Simulation summary

We ran r2SCAN+rVV10 on hexagonal K2Ba3Sb3 (P63/mcm) and found that its ρ is 4.26 g/cm^3, its decomposition energy ΔEd (compound minus competing phases) is 77 meV atom⁻¹, its cohesive energy is 3.12 eV/atom and its D(EF) is 0.74 per eV per atom.
We ran r2SCAN+U+rVV10 on Tl2Ti5O11 (C2/m) and found that its ρ is 5.49 g/cm^3 and its decomposition energy ΔEd (compound minus competing phases) is 26 meV atom⁻¹.
When tetragonal La2AlO4 (I4/mmm) is calculated with r²SCAN, the ρ is 6.85 g/cm^3, the decomposition energy ΔEd (compound minus competing phases) is 105 meV atom⁻¹, the cohesive energy is 6.65 eV/atom and the D(EF) is 0.27 per eV per atom.
When monoclinic Y2C3I (C2/m) is calculated with rev-vdW-DF2, the ρ is 4.97 g/cm^3, the decomposition energy ΔEd (compound minus competing phases) is 33 meV atom⁻¹ and the D(EF) is 0.26 per eV per atom.
We ran r2SCAN+rVV10 on orthorhombic SrCu2Te2 (Pnma) and found that its ρ is 6.47 g/cm^3, its decomposition energy ΔEd (compound minus competing phases) is 59 meV atom⁻¹ and its cohesive energy is 3.84 eV/atom.
We ran r²SCAN on tetragonal HfSiS (P4/nmm) and found that its ρ is 7.96 g/cm^3, its decomposition energy ΔEd (compound minus competing phases) is -78 meV atom⁻¹, its cohesive energy is 5.95 eV/atom and its D(EF) is 0.12 per eV per atom.
When orthorhombic Rb2AgVSe4 (Fddd) is calculated with r2SCAN+rVV10, the ρ is 4.45 g/cm^3, the decomposition energy ΔEd (compound minus competing phases) is -27 meV atom⁻¹ and the cohesive energy is 3.58 eV/atom.
We ran r2SCAN+rVV10 on orthorhombic CaY3MgInSe8 (Pmc21) and found that its ρ is 4.48 g/cm^3, its decomposition energy ΔEd (compound minus competing phases) is 21 meV atom⁻¹ and its cohesive energy is 4.77 eV/atom.
We ran r²SCAN on hexagonal CsBa11Th4Au24Zn8 (P6/mmm) and found that its ρ is 9.98 g/cm^3, its decomposition energy ΔEd (compound minus competing phases) is 21 meV atom⁻¹, its cohesive energy is 3.61 eV/atom and its D(EF) is 0.61 per eV per atom.
We ran r2SCANh on triclinic Ca16La7BeSb8O48 (P1) and found that its ρ is 5.09 g/cm^3 and its decomposition energy ΔEd (compound minus competing phases) is 86 meV atom⁻¹.
When tetragonal NaIr4GaAl2Ge (P4/nmm) is calculated with r2SCAN+rVV10, the ρ is 11.80 g/cm^3, the decomposition energy ΔEd (compound minus competing phases) is 41 meV atom⁻¹, the cohesive energy is 5.76 eV/atom and the D(EF) is 0.19 per eV per atom.
We ran r²SCAN on cubic TiAu12 (Im-3) and found that its ρ is 17.30 g/cm^3, its decomposition energy ΔEd (compound minus competing phases) is 39 meV atom⁻¹, its cohesive energy is 3.57 eV/atom and its D(EF) is 0.49 per eV per atom.
When orthorhombic CuAl3PN5 (C2221) is calculated with r2SCAN+rVV10, the ρ is 4.08 g/cm^3, the decomposition energy ΔEd (compound minus competing phases) is 24 meV atom⁻¹ and the cohesive energy is 5.45 eV/atom.
When monoclinic Na2LuBiTe4 (P2/c) is calculated with r2SCAN+rVV10, the ρ is 6.25 g/cm^3, the decomposition energy ΔEd (compound minus competing phases) is 6 meV atom⁻¹ and the cohesive energy is 3.49 eV/atom.
When Bi12SnO20 (I23) is calculated with r²SCAN, the ρ is 9.06 g/cm^3, the decomposition energy ΔEd (compound minus competing phases) is 16 meV atom⁻¹ and the cohesive energy is 3.98 eV/atom.
When orthorhombic PdSn is calculated with r²SCAN, the ρ is 9.59 g/cm^3, the decomposition energy ΔEd (compound minus competing phases) is -45 meV atom⁻¹, the cohesive energy is 4.16 eV/atom and the D(EF) is 0.24 per eV per atom.